DFT results

According to DD-RSH-CAM, Cl substituting for O in Sr2CoNbO6 in Fm-3m (1 in 24) (remark: doubtful) has a calculated widest gap in the density of states around E_F of 2.570 eV.

At the HSE06 level, a neutral vacancy on the aluminum sublattice (site 3 of 3) in InGaAl₃N₅ (indium gallium aluminum nitride) in Cm, No. 8 (30-atom cell) shows a calculated widest gap in the density of states around E_F of 1.206 eV, a calculated HOMO-LUMO gap of 0.714 eV, a total magnetization of the cell of 3 μ_B and a maximum local spin moment of 0.577 μ_B.

According to r²SCAN, a neutral Te vacancy (2-fold site) in Ga2Te3 in Cm (35-atom cell) has a calculated widest gap in the density of states around E_F of 0.581 eV and a calculated HOMO-LUMO gap of 0.581 eV. Measurements on undoped Ga2Te3 (F-43m) find a band gap of 1.1 eV (298 K).

At the HSE06 level, In5GaN6 in Cm shows a calculated widest gap in the density of states around E_F of 0.955 eV and a calculated HOMO-LUMO gap of 0.955 eV.